DFT results

r2SCAN+SOC predicts that NbWCN [I4_1md] has a density of states within about 0.2 eV of the Fermi level of 0.475 states/eV per atom.

HSE gives NaYSSe [R3m] a theoretical band gap of 2.84 eV.

PBEsol+DMFT predicts that TiPtFeAl [I-4m2] has a largest lasting moment of a d shell in the paramagnet of 1.094 μB, a largest instantaneous moment of a d shell of 1.898 μB and a mass enhancement of the quasiparticles of 2.692.

LDA gives Cd2HgS3 [Imm2] a formation energy of -0.54 eV/atom.

r2SCAN+D4 predicts that zinc-blende AlAs [F-43m] (+2% biaxial strain in the (111) plane) has a static dielectric constant of 10.4. In the lab, unstrained AlAs (zincblende, F-43m) shows a static permittivity of 10.1 (300 K).

OFR2 gives Y2Se2Te [Immm] (remark: doubtful: it includes the strain energy of another functional's geometry) a formation energy of -1.87 eV/atom.

HSE06+D3(BJ) predicts that Ga4TeSeS2 [R3m] (remark: without LO-TO splitting) has a highest zone-center phonon frequency of 338 cm-1.

AM05 predicts that HfNb2N [P4/nmm] (remark: doubtful: it includes the strain energy of another functional's geometry) has a formation energy of -0.85 eV/atom.

r²SCAN gives MgTiAu4 [Cmmm] a theoretical band gap of 0.00 eV.

PBEsol+DMFT predicts that La2IrNi2 [Immm] has a largest lasting moment of a d shell in the paramagnet of 0.105 μB, a largest instantaneous moment of a d shell of 1.033 μB and a mass enhancement of the quasiparticles of 1.238.

rVV10 predicts that MgGeZn2O4 [Pmm2] has a theoretical smallest direct gap of 2.196 eV.

GGA-PBEsol gives Ba2Ca2SiGeSe8 [Pm] (remark: without LO-TO splitting) a highest zone-center phonon frequency of 438 cm-1.